First-principles data

formula & space group & theory & result \\
\hline
Mg2P2Rh5Sc & P4/mbm, No. 127 & r2SCAN meta-GGA & E_form -0.80 eV atom⁻¹ \\
Br6InKSn2 & C2/c, No. 15 & r²SCAN+rVV10 & calculated minimum vertical band gap in the presence of SOC 2.45 eV \\